Computed values

SnZrS<sub>2</sub>Te<sub>2</sub> (space group P-3m1) by r2SCAN+rVV10 => power reflection coefficient at 589 nm 35.06 %, refractive index at 589 nm 3.638, extinction coefficient at 589 nm 0.947, refractive index at 193 nm 1.435, extinction coefficient at 193 nm 2.065
Cu<sub>2</sub>C<sub>2</sub>N<sub>2</sub>SeO (space group P3m1) by DFT-PBEsol => power reflection coefficient at 589 nm 16.60 %, refractive index at 589 nm 2.374, extinction coefficient at 589 nm 0.057, refractive index at 193 nm 1.734, extinction coefficient at 193 nm 0.687